Simulation summary

At the GGA-PBE level, HfTiN$_2$ (hafnium titanium nitride) (P$\bar{6}$m2, hexagonal) (uniaxial [1$\bar{1}$00] strain of +1%) shows a calculated E$_g$ of 0.00 eV.
According to r²SCAN, H$_2$NaO$_2$Rb (Pm, monoclinic) (under biaxial strain of +3% in the (001) plane, other dimensions fixed) has a calculated E$_g$ of 3.09 eV.
At the LDA level, HfZrO$_4$ (hafnium zirconium oxide) (P$\bar{4}$m2, tetragonal) (biaxially strained by +1% in the (001) plane) shows a calculated E$_g$ of 3.97 eV.
At the r2SCAN+rVV10 level, Hf$_3$ZrO$_8$ (hafnium zirconium oxide) (Amm2, orthorhombic) (uniaxial [100] strain of -1.6%) shows a calculated E$_g$ of 4.91 eV.